Calculated properties

compound & symmetry & system & theory & remark & result \\
\hline
reduced-density amorphous InGaZnO4 (ρ = 4.75 g cm⁻³) & - & O atom (bonded to 1 In, 1 Ga and 1 Zn; to 2 In, 1 Ga and 1 Zn without the defect; 3.16 Å from the defect) at interstitial H (charge -1; as a hydroxyl; nearest metals Ga at 2.5 Å, Zn at 2.7 Å, In at 2.8 Å, In at 3.1 Å and In at 3.1 Å) & r²SCAN & such values missed their lab check; a learned potential made the glass; metals trap two of the electrons, and in HSE06 such forms are almost never as stable as charge +1; includes a lasting rearrangement of the glass; the sign means little, as η is near 1 & oxygen-17 quadrupolar coupling C_Q -3.18 MHz; asymmetry parameter η of the electric field gradient tensor 0.96 \\
TiN(001)/m-HfO2(010)/TiN(001) (+7.5 O/nm²) & - & O atom (bonded to 2 Ti at 1.93 to 2.14 Å and 2 Hf at 2.13 to 2.46 Å; 4.6 Å from the defect's centre; 1.9 Å into the monoclinic HfO2(010) from the electrode's outer plane) at an O vacancy (2.1 Å into the monoclinic HfO2(010) from the electrode's outer plane) in a stack & LAK ΔSCF on r2SCAN geometries & atoms' shifts narrowly missed their lab check; one small model of the interface; includes a wider rearrangement of the stack; the oxide's binding energies are probably too high & O 1s binding energy relative to the Fermi level, calibrated to one measured line 530.31 eV \\
SiO2 (amorphous, surface OH: 4.1 nm⁻²) & - & band of the bend of OH bonded to Si (mixed with the Si-O stretch of OH bonded to Si; one mode per cell) at the reacting site before the step O-H* + (O)2HfCl2* → (O)3HfCl* + HCl (earlier: HfCl4 binds at O-H and loses Cl as HCl, then the grafted group loses Cl as HCl to another O-H), slab model with a cell area of 1.5 nm² & rev-vdW-DF2 & not checked against measurements; one small patch, and a learned potential made the glass & infrared intensity I⊥ (per cell, field perpendicular to the surface plane) 21 km/mol \\
HCOOH adsorption on clean Ia-3 Y2O3(111) & - & adsorbed without dissociation, 0.52/nm² & r2SCAN+rVV10 & at best metastable, as a reacted form is lower in r2SCAN+rVV10 & Ead (negative values indicate attraction to the surface) -1.64 eV \\
gaseous GaMe2(NHMe) & - & name: dimethyl(methylamido)gallium & ωB97M-V//ωB97X-D3(BJ) & not checked against measurements; the ion is at best metastable & adiabatic electron affinity EA_ad -0.33 eV; VDE (anion) 0.48 eV \\
indium-doped ZrO2 in the polar Pca2_1 phase, In on 6.25% of cation sites with compensating V_O on 1.56% of O sites & - & (001) film, εxx = εyy = +2%, single SQS cell (Zr30In2O63) & r2SCAN+rVV10 & - & calculated density 5.889 g/cc; effective infrared-active mode frequency 282 cm^-1 \\
hydroxylated α-Al2O3(0001), with 15.3 bridging OH per nm² & - & C atom (in C8H10O2Ru; bonded to 2 H, C and Ru; one of 2 alike) of the adsorbed product of the step Ru(dmbd)(CO)3 → Ru(dmbd)(CO)2* + CO (dmbd = 2,3-dimethylbutadiene), coverage 0.73 per nm² & r2SCAN ΔSCF on r2SCAN+rVV10 geometries & its lab check passed, but had no case like this; the product may have lower forms & EB(C 1s) (adsorbate-free surface E_vac = 0, calibrated to one experimental line) 288.41 eV \\
H in place of one Si atom 3.0 Å below the Si-terminated NiSi2(111) surface & - & H sits at the side of the vacancy, whose formation is included & RPBE on rescaled rev-vdW-DF2 geometries & the same calculation in rev-vdW-DF2 missed its lab check on pure metals & substitution energy (H taken from gaseous ½ H2, Si returned to solid Si) 1.08 eV; E_seg (vs. equivalent site 4.6 Å deep, negative when this site is preferred) -0.05 eV \\
gallium nitride GaN & - & N self-interstitial paired with a N self-interstitial, charge +2, atom: Ga with 5 N at 1.85 to 2.39 Å and 2 Ga at 2.68 Å, 1.9 Å from the defect & r2SCAN ΔSCF & such values missed their lab check, which had only other elements & ΔEB(Ga 2p) relative to the perfect crystal 1.36 eV; Ga 2p BE shift due to initial-state effects, relative to the perfect lattice 1.49 eV; final-state contribution to the Ga 2p core-level shift relative to the perfect crystal -0.13 eV \\
tungsten silicide WSi2 & I4/mmm & Na on the W site & PBEsol on r2SCAN geometries & not checked against measurements; may not be converged with the cell's size & Na impurity formation energy, referenced to bulk Na and bulk W 4.21 eV \\
clean W(110) & - & reaction EtOH → OEt* + H* (by O-H scission; EtOH = ethanol), lateral cell area 1.13 nm², under 10 Pa of gas & transition-state theory on r2SCAN+rVV10 & this method missed its lab check on sticking probabilities & log10 of the site-normalised net rate (s⁻¹) at 150 °C, parallel reactions not considered 4.6; log10 of the site-normalised net rate (s⁻¹) at 250 °C, parallel reactions not considered 4.5; log10 of the site-normalised net rate (s⁻¹) at 350 °C, parallel reactions not considered 4.5; log10 of the site-normalised net rate (s⁻¹) at 450 °C, parallel reactions not considered 4.5 \\
cluster of 3 Al atoms on the bare GaAs(110) surface & - & lowest-energy 3D or upright configuration & r2SCAN+rVV10 & may include a change of the surface itself; an atom lies within the surface & closest Al···Al contact within the cluster 2.56 Å; shortest interatomic distance to As in the surface 2.43 Å; net spin magnetization of the cluster by Hirshfeld partitioning 0.4 μ_B; metal–support adhesion energy of the whole cluster, with the free cluster held in its adsorbed shape (positive if bound) 3.43 eV \\